Simulation summary

When UOS [P4/nmm] is calculated with r2SCAN meta-GGA (remark: doubtful), the density of states within about 0.2 eV of the Fermi level is 0.520 states/eV per atom and the spin polarisation near the Fermi level is 100 %.